DFT results

| Formula | Symmetry | Case | Functional | Remark | Result |
|---|---|---|---|---|---|
| Hf3Zn3N | Fd-3m | Pb substituting for Hf, 1 in 12 | GGA-PBEsol | - | density of states N(E) averaged over approximately EF ± 0.4 eV 0.552 states/eV per atom |
| Y2Ni3Cu | P63/mmc, hexagonal | - | HSE06 hybrid DFT | - | density of states N(E) averaged over approximately EF ± 0.4 eV 0.389 states/eV per atom |
| W3Au | Pm-3n, cubic | - | OFR2 | - | density of states N(E) averaged over approximately EF ± 0.4 eV 0.699 states/eV per atom |
| TiTaAlN | P-6m2, hexagonal | neutral N vacancy, 32 atoms per supercell | GGA-PBEsol | - | density of states N(E) averaged over approximately EF ± 0.4 eV 0.448 states/eV per atom |
| RhCu | I41/amd, tetragonal | neutral Cu-on-Rh antisite, 32 atoms per supercell | r2SCAN meta-GGA | - | density of states N(E) averaged over approximately EF ± 0.4 eV 1.089 states/eV per atom |
| Y2CuZnAs2O2 | P-4m2, tetragonal | neutral As vacancy, 32 atoms per supercell | r2SCAN meta-GGA | - | density of states N(E) averaged over approximately EF ± 0.4 eV 0.202 states/eV per atom |
| Ti2Ni2Cu2InAl | P-4m2 | neutral Ti vacancy (14-fold site), 32-atom cell | r2SCAN+rVV10 | - | density of states N(E) averaged over approximately EF ± 0.4 eV 0.523 states/eV per atom |
| K2IrO4 | C2/m | - | r2SCAN meta-GGA | - | density of states N(E) averaged over approximately EF ± 0.4 eV 0.357 states/eV per atom; spin polarization near the Fermi level 72.33 % |
| NbSn2S6 | - | neutral Nb vacancy in a sheet, 36 atoms per supercell | HSE06 hybrid DFT | - | density of states N(E) averaged over approximately EF ± 0.4 eV 0.309 states/eV per atom |
| IrRh2NiAl4 | Amm2, orthorhombic | - | r2SCAN meta-GGA | - | density of states N(E) averaged over approximately EF ± 0.4 eV 0.403 states/eV per atom |
| Mg2In4Ga | P1, triclinic | - | r2SCAN meta-GGA | - | density of states N(E) averaged over approximately EF ± 0.4 eV 0.383 states/eV per atom |
| Zr3TiC2Sn2 | P3m1, trigonal | - | TPSS | - | density of states N(E) averaged over approximately EF ± 0.4 eV 0.424 states/eV per atom |
| La2Ag4ZnGa3 | P-4m2, tetragonal | neutral Ga-on-Ag antisite (site 1 of 3), 30 atoms per supercell | GGA-PBEsol | - | density of states N(E) averaged over approximately EF ± 0.4 eV 0.597 states/eV per atom |
| MgRh4Se8 | F-43m | - | r2SCAN meta-GGA | - | density of states N(E) averaged over approximately EF ± 0.4 eV 0.630 states/eV per atom |
| CrB-type ScSi | Cmcm | Be substituting for Si, 1 in 14 | HISS | - | density of states N(E) averaged over approximately EF ± 0.4 eV 0.386 states/eV per atom |
| Sn4Si4CGe7 | Pm, monoclinic | neutral Si vacancy (site 3 of 4), 32 atoms per supercell | GGA-PBEsol | - | density of states N(E) averaged over approximately EF ± 0.4 eV 0.220 states/eV per atom |
| BaIr8P4 | P-1, triclinic | S on the P site, 1 out of 8 | r2SCAN meta-GGA | - | density of states N(E) averaged over approximately EF ± 0.4 eV 0.392 states/eV per atom |
| Zr4RuN2 | Cmcm | - | GGA-PBEsol | doubtful: it relaxed to a cell whose proportions differ from the given one's by over 8% | density of states N(E) averaged over approximately EF ± 0.4 eV 0.509 states/eV per atom |
| HfTi2C3 | I4/mmm, tetragonal | - | mBEEF | - | density of states N(E) averaged over approximately EF ± 0.4 eV 0.133 states/eV per atom |
| Sc3Pd2NiSn3 | P-62m | neutral Sn-on-Pd antisite, 27-atom cell | HISS | - | density of states N(E) averaged over approximately EF ± 0.4 eV 0.331 states/eV per atom |
| Be8Hf3Zr | Fmmm, orthorhombic | - | optB86b-vdW | - | density of states N(E) averaged over approximately EF ± 0.4 eV 0.615 states/eV per atom |
| ZrTiNi2Ge4 | P4mm, tetragonal | - | DFT-LDA | - | density of states N(E) averaged over approximately EF ± 0.4 eV 0.687 states/eV per atom |
| RuB | P-6m2 | - | BEEF-vdW | - | density of states N(E) averaged over approximately EF ± 0.4 eV 0.323 states/eV per atom |
| Hf3Zn2Pb | P4/mmm, tetragonal | - | r2SCAN meta-GGA | - | density of states N(E) averaged over approximately EF ± 0.4 eV 0.648 states/eV per atom |
| MnSbTe | P21/c | - | PBEsol+SOC | - | density of states N(E) averaged over approximately EF ± 0.4 eV 0.653 states/eV per atom; maximum local spin moment 1.624 Bohr magnetons; magnitude of the largest atomic orbital magnetic moment 0.056 Bohr magnetons |
| KSrNb2O6 | Cmmm, orthorhombic | B on the O site (site 2 of 2), 1 out of 18 | r2SCAN meta-GGA | - | density of states N(E) averaged over approximately EF ± 0.4 eV 0.198 states/eV per atom |
| MoN | P63/mmc, hexagonal | Ge on the Mo site (site 1 of 2), 1 out of 16 | HSE06 hybrid DFT | - | density of states N(E) averaged over approximately EF ± 0.4 eV 0.319 states/eV per atom |
| Ti3Rh2In3 | P-62m, hexagonal | Ta on the Ti site, 1 out of 9 | r2SCAN meta-GGA | - | density of states N(E) averaged over approximately EF ± 0.4 eV 0.597 states/eV per atom |
| Mg5PdAl | P4/mmm, tetragonal | Sn on the Mg site (14-fold site), 1 out of 20 | BEEF-vdW | - | density of states N(E) averaged over approximately EF ± 0.4 eV 0.341 states/eV per atom |
| Sc2InAlC | P4/mmm, tetragonal | Zn on the In site, Zn doping level: 12.5% | r2SCAN meta-GGA | - | density of states N(E) averaged over approximately EF ± 0.4 eV 0.260 states/eV per atom |
| Ti3Ir | Fm-3m, cubic | neutral B interstitial, 32 atoms per supercell | r2SCAN+rVV10 | - | density of states N(E) averaged over approximately EF ± 0.4 eV 1.248 states/eV per atom |
| Ta3Si5C8 | P3m1, trigonal | N on the C site (site 3 of 8), N doping level: 12.5% | N12-SX | - | density of states N(E) averaged over approximately EF ± 0.4 eV 0.220 states/eV per atom |